| Compound | Symmetry | Case | Functional | Result | expt. |
|---|---|---|---|---|---|
| manganese monoantimonide | P6_3/mmc, no. 194 | - | PBEsol | a-axis length 3.988 Å; lattice parameter c 5.458 Å; mass density 7.807 g/cm³; nearest-neighbor distance averaged over all atoms 2.676 Å; minimum distance between any two atoms 2.676 Å | a = 4.12, c = 5.784 Å (NiAs type), density 6.9 g/cm³ |
| wurtzite boron monophosphide (10-10) | - | 11.0 Å thick layer | HSE06+D3(BJ) | IP 5.4 eV | - |
| BiSb5Te6 | P3m1 | S substituting for Te (site 1 of 6), 1 in 18 | MACE-MPA-0+D3(BJ) (machine-learned potential) | ΔE_sub -0.1 eV | - |
| MoTaS2Se2 | P-6m2, no. 187 | Te on the Se site, on 1 of 8 sublattice sites | rev-vdW-DF2 | ΔE_sub 0.8 eV | - |